DFT results

Within r²SCAN, a neutral Sr monovacancy (VSr) (8-fold site) in Sr3LaPd4 in #123 (32-atom cell) is found to have an avg. 1NN radial relaxation around the defect (+ outward, − inward) of 0.322 Å and a largest displacement of a host atom of 1.431 Å.

Within GGA-PBEsol, a thin (10-10)-oriented layer of ScZr2N3 (about 11 Å thick ({211} on the underlying cubic axes), with C for the outermost N) is found to have a mean NN distance of 2.157 Å, a z_max − z_min of the atomic positions of 9.889 Å and a distance from a substituent to the closest unsubstituted atom of the slab of 2.066 Å.

Na2HgF4 in C2/m was studied in GGA-PBEsol (remark: without LO-TO splitting), where its highest phonon wavenumber at q = 0 (without LO–TO splitting) equals 426 1/cm.

the SrAu2SnS4 (010) surface in #23 (19.0 Å film) was studied in HSE03, where its calculated minimum direct band gap equals 1.858 eV.

Within HISS+SOC, the BaHfSe3 (001) surface in #63 (10.4 Å film) is found to have a calculated minimum direct band gap of 2.405 eV.

Within rMS-RPBEl, RhPt in #166 is found to have a density of states within about 0.2 eV of the Fermi energy of 1.565 states/eV per atom and an average Fermi velocity of 3.970 10⁵ m/s.

Within BEEF-vdW, the NbRu4CuAl4 (010) surface in #38 (6.3 Å film) is found to have a calculated bandgap of 0.0 eV.

the Mg8In3 (100) surface in #12 (9.6 Å film) was studied in LDA, where its calculated bandgap equals 0.0 eV.

the AgAsS (001) surface in #62 (5.9 Å film) was studied in HSE (remark: doubtful: it includes the strain energy of another functional's geometry), where its surface formation energy equals 0.8 J/m2.

Within GGA-PBEsol, Zr4Au4AlGa3 in #215 is found to have a K0 of 130 GPa.

Ag on the Zn site (AgZn) (site 1 of 3) in Ca2Zn3Al in #8 (8.33% Ag) was studied in r2SCAN+SOC, where its density of states within about 0.4 eV of the Fermi energy equals 0.450 states/eV per atom.

Rb3ZnH5 in #140 was studied in HISS, where its calculated largest gap near EF equals 4.764 eV and its calculated energy separation between the highest filled and lowest empty states equals 4.764 eV.

the PdNiIn3 (10-10) surface in #164 (11.5 Å film) was studied in LDA, where its work function equals 4.5 eV.

the BaB6 (311) surface in #221 (6.4 Å film) was studied in TASK, where its work function equals 3.0 eV. Experimentally, BaB6 (Pm-3m) has a work function of 3.45 eV (Richardson constant 16 A/cm2K2).

Ag2CuPS4 in #39 was studied in sX-LDA, where its calculated bandgap equals 2.2 eV.

Within HSE, the (100) surface of Ag2SnSTe2 in Cmc21 (6.6 Å film) is found to have a surface formation energy of 0.1 J/m2.

PdCo2RhO6 in #146 was studied in HSE, where its net magnetization equals 0.3 μB per atom.

Ca3Mn6S2I16 in P1 (far pair) was studied in LDA, where its net spin magnetic moment per cell equals 28 Bohr magnetons and its largest atomic spin magnetic moment equals 4.421 Bohr magnetons.

K2TlFeO4 in #82 was studied in HSE (remark: not the ground state), where its calculated bandgap equals 2.2 eV.

the Hf2MnIn (110) surface in #123 (4.4 Å film) was studied in LDA, where its density of states within about 0.2 eV of the Fermi energy equals 0.995 states/eV per atom.

Within GGA-PBEsol, the (101) surface of BaFe2Se4 in I4/m (8.6 Å film) (remark: not the ground state; doubtful) is found to have a work function of 4.7 eV.

the SrRuIrSi2 (100) surface in #119 (10.4 Å film) was studied in HSE, where its work function equals 3.9 eV.

Rh3Al in P4/mbm was studied in r²SCAN, where its a-axis lattice constant equals 5.182 Å and its c equals 4.073 Å.

Y substituting for Ba in Ba4BiSe2 in I41/amd (1 in 16) was studied in r²SCAN, where its a-axis lattice constant equals 10.60 Å, its c equals 10.38 Å, its average nearest-neighbor distance at the 6-coordinate dopant site equals 3.292 Å and its change in average atomic volume equals -2.249 %.